Calculated properties

Within GGA-PBE, As2 Mg1 Si1 (space group R-3m, #166) is found to have a D_calc of 4.360 g/cc, a mean NN distance of 2.625 angstrom, an a of 3.668 angstrom, a lattice parameter c of 19.83 angstrom and an average distance from the As site to its 6 nearest neighbors of 2.692 angstrom.

La2ScGa9 (space group P-3m1) was studied in GGA-PBEsol, where its D_calc equals 6.651 g/cc, its mean NN distance equals 2.906 angstrom, its a equals 6.051 angstrom, its lattice parameter c equals 7.481 angstrom and its average distance from the Ga site to its 12 nearest neighbors equals 3.039 angstrom.

Ge1 O4 Zr1 (space group P21/c, #14) was studied in GGA-PBEsol, where its D_calc equals 5.738 g/cc, its mean NN distance equals 1.924 angstrom, its a equals 5.524 angstrom, its b-axis lattice constant equals 4.657 angstrom, its lattice parameter c equals 5.492 angstrom and its lattice angle β of the conventional cell equals 111.0 °.

Ag1 Al2 Cl8 Cu1 (space group P-4, #81) was studied in GGA-PBEsol, where its D_calc equals 2.684 g/cc, its mean NN distance equals 2.200 angstrom, its a equals 5.583 angstrom, its lattice parameter c equals 10.10 angstrom and its average distance from the Al site to its 4 nearest neighbors equals 2.157 angstrom.